DFT results

DFT (r2SCAN) predicts that AuYO2 (space group R-3m, #166) has a magnetic moment of 0.0 μB per atom.

DFT (r2SCAN) gives Ta2EuS6 (space group P2_1/c, #14) (remark: the magnetic order is undecided) a magnetic moment of 0.0 μB per atom.